Computed values

| Compound | Space group | Functional | Mean distance from In to its 8 nearest neighbours [Å] |
|---|---|---|---|
| In2AlFe3Co6 | Immm | DFT (r2SCAN) | 2.572 |